At the DFT-PBEsol level, pyrite-type ZnSe2 (Pa-3) (-2% uniaxial strain along [110]) shows a mean atomic volume of 20 Å³ per atom. According to MS2, CuAgBr2 (P-4m2, #115) has a mean atomic volume of 26 Å³ per atom.